Simulation summary

Q: What does GGA-PBEsol give for CuAu-ordered GaAs₀.₅Sb₀.₅ (P-4m2, no. 115) (+2% equibiaxial strain in (001)) (remark: without LO-TO splitting)?
A: The highest Γ-point phonon frequency is 238 cm⁻¹.

Task: estimate the GGA-PBE result for ordered HgS₀.₅Se₀.₅ (P3m1, no. 156) (-1% equibiaxial strain in (0001)) (remark: without LO-TO splitting).
Answer: highest Γ-point phonon frequency 229 cm⁻¹

Task: estimate the PET-OMat-S (machine-learned potential) result for a free-standing 2D crystal of magnesium bromide (remark: without LO-TO splitting).
Answer: highest Γ-point phonon frequency 319 cm⁻¹

Q: What does GGA-PBE give for NbRuCoAl (P4mm, no. 99) (remark: without LO-TO splitting)?
A: The highest Γ-point phonon frequency is 366 cm⁻¹.

Q: What does GGA-PBE give for ordered In₀.₅Ga₀.₅N (P3m1, no. 156) (remark: without LO-TO splitting)?
A: The highest Γ-point phonon frequency is 619 cm⁻¹.

Task: estimate the MACE-MPA-0 (machine-learned potential) result for Pr₂MnN₂Cl₂ (I4/mmm, no. 139) (remark: without LO-TO splitting).
Answer: highest Γ-point phonon frequency 563 cm⁻¹

Task: estimate the PET-OMat-S (machine-learned potential) result for Au3Zn (Pm-3m) (remark: without LO-TO splitting).
Answer: highest Γ-point phonon frequency 135 cm⁻¹

Q: What does PBE+D3(BJ) give for antimony tribromide (R-3, no. 148) (remark: without LO-TO splitting)?
A: The highest Γ-point phonon frequency is 197 cm⁻¹.